Crystal  Symmetry  Case  Theory  Surface energy [J/m²]  lab value
(110)-oriented In2Sc3N5 surface  #139  9.1 Å slab  SevenNet-l3i5 (machine-learned potential)  0.84  -
(11-20)-oriented Hg2AsI surface  #160  8.9 Å slab  MACE-MPA-0 (machine-learned potential)  0.04  -
stishovite (SiO2)  -  (100) face, 4.2 Å slab  MACE-MPA-0 (machine-learned potential)  0.96  SiO2 (amorphous, fused silica): mean surface energy 0.3 J/m² (approximate, solid-vapour)
CuTlSe2  I-42d  (110) surface, 4.1 Å film  MACE-MPA-0 (machine-learned potential)  0.25  -
(0001)-oriented corundum-type In2O3 surface  #167  7.4 Å slab  GGA-PBE  0.98  -
(10-10)-oriented Zr2HfN3 surface  #164  8.3 Å slab  GGA-PBEsol  2.85  -
(11-20)-oriented Ge2SbAuTe5 surface  #156  4.2 Å slab  PET-OMAD-S (machine-learned potential)  0.24  -
(001)-oriented NiSbS surface  #198  8.8 Å slab  GGA-PBEsol  0.61  -